Simulation summary

When tetragonal Zn8Ir4Y (I4/mmm, No. 139) is calculated with DFT-r2SCAN, the bulk modulus is 145 GPa.
When LiNi3Si (Cmcm) is calculated with DFT-r2SCAN, the density of states at the Fermi energy is 0.59 per eV per atom.